{"formula": "a-SiO2 with a surface OH coverage of 4.1 per nm²", "case": "reaction O-[C3H9Si]* + LaCp3 → O-La(C5H5)2* + [C3H9Si]C5H5 (LaCp3 = tris(cyclopentadienyl)lanthanum) at a full inhibitor layer of (dimethylamino)trimethylsilane (bound by SiMe3(NMe2) + H* → SiC3H9* + C2H7N; 2.8 per nm²), lateral cell area 1.45 nm², under 10 Pa of gas", "xc": "transition-state theory on rev-vdW-DF2//r2SCAN+rVV10", "remark": "not checked against measurements; a higher saddle may lie on the way; from a constrained structure, not a true saddle; one patch of a glass that a learned potential made; the slab has a lower form; the true top may be higher; with estimated vibrations", "log10 of the forward rate constant from the adsorbed state (s⁻¹) at 250 °C": -11.8, "log10 of the rate constant of the reverse reaction in s⁻¹ at 250 °C": 4.4, "decadic logarithm of the reaction probability per incident molecule at 250 °C": -23.2}
{"formula": "bare Ru(0001)", "case": "reaction [C5H14NSi]* + NiCp2 → C5H5* + [C5H14NSi]Ni(C5H5)* (NiCp2 = bis(cyclopentadienyl)nickel) at a full inhibitor layer of (dimethylamino)trimethylsilane (bound by SiMe3(NMe2) → SiC5H14N* + ½ H2; 1.9 per nm²), 1.57 nm² cell", "xc": "r2SCAN+rVV10", "remark": "not checked against measurements; from a constrained structure, not a true saddle", "transition-state energy referenced to the reactants at infinite separation [eV]": 2.77, "energy barrier with respect to the adsorbed state [eV]": 3.29}
{"formula": "amorphous WO3 with 4.1 OH per nm² (a model of tungsten's native oxide)", "case": "reaction O-[C6H11]* + HfCl4 → O-HfCl3* + [C6H11]Cl at a full inhibitor layer of 3-hexyne (bound by hexyne + H* → C6H11*; 2.7 per nm²), less one molecule per cell,, 1.46 nm² cell, gas at 10 Pa", "xc": "transition-state theory on rev-vdW-DF2//r2SCAN+rVV10", "remark": "not checked against measurements; from a constrained structure, not a true saddle; its electronic state is in doubt; one patch of a glass that a learned potential made; other bonds change too; with estimated vibrations", "log₁₀ of the net reaction rate per surface site (s⁻¹) at 150 °C, side reactions ignored": -23.0, "log₁₀ of the net reaction rate per surface site (s⁻¹) at 250 °C, side reactions ignored": -18.5, "log₁₀ of the net reaction rate per surface site (s⁻¹) at 350 °C, side reactions ignored": -15.3}
{"formula": "a-Al2O3 with a surface OH coverage of 7.2 per nm²", "case": "reaction C8H11O3Si* + H2 → C8H12O3Si + H* at a full inhibitor layer of trimethoxy(phenyl)silane (bound by SiPh(OMe)3 + H* → SiC8H11O2* + CH4O; 1.8 per nm²), lateral cell area 1.11 nm², under 10 Pa of gas", "xc": "transition-state theory on HSE06-D3(BJ)//r2SCAN+rVV10", "remark": "r2SCAN+rVV10 missed its lab check on layers' densities and losses; one patch of a glass that a learned potential made; other bonds change too; the slab has a lower form; with estimated vibrations", "kB T² d ln k_des/dT for the gaseous product at 250 °C [eV]": 1.77, "log10(k_des/s⁻¹) of the gaseous product at 250 °C": 4.1}
{"formula": "clean Mo(110)", "case": "inhibitor layer of hexanethiol (bound by HexSH → C6H13S* + ½ H2), 1.54 nm² surface unit cell", "xc": "rev-vdW-DF2//r2SCAN+rVV10", "remark": "r2SCAN+rVV10 missed its lab check on layers' densities and losses", "mean reaction energy of the molecules added between 0 and 0.7 per nm² [eV]": -2.99}
{"formula": "amorphous HfO2 with 6.7 OH per nm²", "case": "reaction O-H* + HfCl4 → O-HfCl3* + HCl at a full inhibitor layer of hexafluoroacetylacetone (enol) (bound by Hhfac + OH* → C5HO2F6* + H2O; 2.5 per nm²), less one molecule per cell,, 1.19 nm² cell", "xc": "rev-vdW-DF2//r2SCAN+rVV10", "remark": "not checked against measurements; one patch of a glass that a learned potential made; the reference layer relaxed to a lower form", "transition-state energy referenced to the reactants at infinite separation [eV]": -0.47, "energy barrier with respect to the adsorbed state [eV]": 0.60, "shift of the transition-state energy by the inhibitor, inhibited less uninhibited surface, each at its best site [eV]": 0.84, "ΔE_rxn (separated reactants → adsorbed products) [eV]": -0.68, "net reaction energy with reactants and products at infinite separation [eV]": -0.19}
{"formula": "bare W(110)", "case": "WF6 adsorbed on a full inhibitor layer of acetic acid (bound by AcOH → C2H3O2* + ½ H2; 7.4 per nm²), 1.48 nm² cell", "xc": "optB88-vdW//r2SCAN+rVV10", "remark": "not checked against measurements; the adsorbed precursor is ionized, so this holds only at about one per cell", "ΔE_ads for the molecularly adsorbed state (negative = stable) [eV]": -1.04}
{"formula": "clean Cu(111)", "case": "reaction Ru(EtCp)2 → C14H17Ru* + H* (by C-H scission; Ru(EtCp)2 = bis(ethylcyclopentadienyl)ruthenium) at a full inhibitor layer of 1,2,4-triazole (bound by triazole → C2H2N3* + ½ H2; 5.4 per nm²), 1.48 nm² surface unit cell", "xc": "r2SCAN+rVV10", "remark": "the inhibitors move aside, over an unknown barrier", "transition-state C–H distance (reacting atoms) [angstrom]": 1.89, "transition-state H–Cu distance (reacting atoms) [angstrom]": 1.77, "transition-state C–Cu distance (reacting atoms) [angstrom]": 2.18}
{"formula": "pristine TiN(100)", "case": "reaction Ru(tmm)(CO)3 → Ru(tmm)(CO)2* + CO* (Ru(tmm)(CO)3 = tricarbonyl(trimethylenemethane)ruthenium) at a full inhibitor layer of phenylphosphonic acid (bound by PhPO3H2 → PC6H6O3* + ½ H2; 4.5 per nm²), less one molecule per cell,, 1.78 nm² surface unit cell", "xc": "optB88-vdW//r2SCAN+rVV10", "remark": "not checked against measurements", "ΔE_rxn (separated reactants → adsorbed products) [eV]": -0.11}
{"formula": "amorphous MoO3 surface bearing 4.1 OH groups per square nanometer, a model of the native oxide on Mo metal", "case": "tricarbonyl(trimethylenemethane)ruthenium adsorbed on a full inhibitor layer of butanethiol (bound by BuSH + OH* → C4H9S* + H2O; 4.1 per nm²), lateral cell area 1.46 nm², under 10 Pa of gas", "xc": "transition-state theory on r2SCAN+rVV10", "remark": "not checked against measurements; one patch of a glass that a learned potential made; with estimated vibrations", "lg θeq for molecular adsorption at 250 °C, with no reactions considered": -7.3}
{"formula": "GaN(0001) with three OH and one H2O per four surface Ga atoms", "case": "reaction O-H* + MoO2Cl2 → O-MoO2Cl* + HCl, lateral cell area 1.05 nm², under 10 Pa of gas", "xc": "transition-state theory on optB88-vdW//r2SCAN+rVV10", "remark": "r2SCAN+rVV10 missed its lab check on sticking probabilities; a lower path may exist; includes a rearrangement of the surface; other bonds change too; the polar slab has an unscreened field; the slab has a lower form", "Arrhenius Ea of the reaction from the adsorbed state at 250 °C [eV]": 0.94, "log10 of the forward rate constant from the adsorbed state (s⁻¹) at 250 °C": 3.6}
{"formula": "bare cubic TaN(100), distorted", "case": "reaction HfCp(OMe)3 → Hf(C5H5)(OMe)2* + OMe* (HfCp(OMe)3 = (cyclopentadienyl)trimethoxohafnium), lateral cell area 1.54 nm², under 10 Pa of gas", "xc": "transition-state theory on optB88-vdW//r2SCAN+rVV10", "remark": "r2SCAN+rVV10 missed its lab check on sticking probabilities; a structure isn't fully relaxed; its electronic state is in doubt; the ideal slab's distortion is peculiar to this cell; with estimated vibrations", "log10 of the forward rate constant from the adsorbed state (s⁻¹) at 250 °C": -3.8}
{"formula": "clean WC(0001) (W-terminated)", "case": "tetrakis(dimethylamido)hafnium adsorbed on a full inhibitor layer of aniline (bound by aniline → C6H6N* + ½ H2; 3.4 per nm²), 0.88 nm² surface unit cell", "xc": "r2SCAN+rVV10", "remark": "crowded by its periodic images; the layer has a lower form", "shortest intermolecular H···H contact (molecule to inhibitor) [angstrom]": 2.20, "height of the precursor Hf atom above the topmost heavy atom of the undisturbed layer [angstrom]": 2.6, "net molecular charge in the adsorbed state (Bader partitioning) [e]": -0.01}
{"formula": "Ge(100)-(2×1), with one H on each dimer atom", "case": "reaction Si2H6 → SiH2(SiH3)* + H*, 1.28 nm² cell", "xc": "optB88-vdW//r2SCAN+rVV10", "remark": "not checked against measurements", "ΔE_rxn (separated reactants → adsorbed products) [eV]": -0.35}
{"formula": "Si(100)-(2×1), with one OH and one H on each dimer, and every OH on the same side of the row", "case": "bis(cyclopentadienyl)ruthenium adsorbed, 1.18 nm² cell", "xc": "ωB97M-V//r2SCAN+rVV10", "remark": "not checked against measurements", "ΔE_ads for the molecularly adsorbed state (negative = stable) [eV]": -0.91}
{"formula": "hydroxylated monoclinic ZrO2(-111), with 4.5 bridging OH per nm², carrying the product of O-H* + Mo(MeCp)(CO)2(NO) → O-Mo(CO)2(NO)* + MeCpH", "case": "H2 adsorbed, 1.33 nm² cell", "xc": "transition-state theory on rev-vdW-DF2//r2SCAN+rVV10", "remark": "not checked against measurements; the reference surface relaxed to a lower form", "log10 of the rate coefficient for molecular desorption in s⁻¹ at 150 °C": 12.3, "log10 of the rate coefficient for molecular desorption in s⁻¹ at 250 °C": 12.3, "log10 of the rate coefficient for molecular desorption in s⁻¹ at 350 °C": 12.2, "log10 of the rate coefficient for molecular desorption in s⁻¹ at 450 °C": 12.2}